compound; symmetry; case; method; remark; result; experiment
triclinic PrBi8Fe7B16O48; #1; -; r2SCAN+U; "4f moments left out; the magnetic order is undecided"; "maximum on-site magnetic moment 4.07 μB; Js 0.07 T; E(lowest non-FM order) − E(FM) -7 meV per magnetic atom"; -
rhombohedral Zr2B2C; #166; -; DFT-r2SCAN; -; "calculated density 6.28 g/cm^3; E_compound − E_competing phases 35 meV/atom; cohesive energy 7.28 eV atom⁻¹; N(EF) 0.09 per eV per atom"; -
4H-SiC; #186; -; DFT-r2SCAN; -; bulk modulus 230 GPa; bulk modulus = 220 GPa (4H, 300 K)
hexagonal Ti3C; #187; (0001) surface; DFT-r2SCAN; -; surface energy γ 2.03 J/m2; -
hexagonal Cu5IrCa6As6; #189; -; DFT-HSE06; -; calculated bandgap 0.00 eV; -
hexagonal Ta2N3; #194; -; DFT-r2SCAN; -; "calculated density 10.54 g/cm^3; cohesive energy 6.80 eV atom⁻¹; N(EF) 0.432 per eV per atom"; -
orthorhombic Nb3AcO9; #19; -; DFT-r2SCAN; -; "modulus of rigidity 76 GPa; elastic modulus (E) 197 GPa"; -
monoclinic V2HgO6; #12; -; r2SCAN+U; -; "modulus of rigidity 21 GPa; elastic modulus (E) 53 GPa"; -
Pa3P4; I-43d; -; DFT-r2SCAN; -; heat of formation -1.36 eV atom⁻¹; -
orthorhombic AlInP2; #26; -; DFT-r2SCAN; -; heat of formation -0.55 eV atom⁻¹; -
hexagonal SnPtAc; #189; -; DFT-r2SCAN; -; V/N 25.8 Å^3/atom; -
rhombohedral CaSrTeSe; #160; (11-20) surface; r2SCAN+rVV10; -; surface energy γ 0.83 J/m2; -